Simulation summary

According to r2SCAN, V_O near the interface of m-ZrO2 (001) over amorphous SiO2 (at a depth of 0.5 Å inside the monoclinic ZrO2, measured from interface 2, bonded to 1 Si and 2 Zr) (remark: one site in one model; a metastable level in HSE06; a nearby site is lower; a lower state of another sort isn't counted; the same calculation in HSE06 missed its lab check) has a Fermi level above the monoclinic ZrO2 VBM at which charge states +2 and +1 have equal formation energy of 3.86 eV.